DFT results

With ωB97M(2) with measured sublimation enthalpies, we obtain for MoF5(g) + 5/2 H2O(g) → Mo(s) + 5/4 O2(g) + 5 HF(g) (remark: the same calculation in ωB97M-V missed its lab check) a Δ_rH(298 K) of 5.71 eV.

Calculations on NbSi2(s) formation via NbCl5(g) + 13/12 Si3H8(g) → NbSi2(s) + 5/4 SiCl4(g) + 13/3 H2(g) with ωB97M-V with measured sublimation enthalpies and rev-vdW-DF2's formation energy of the solid (remark: this method missed its lab check) yield a Δ_rH(298 K) of -4.15 eV.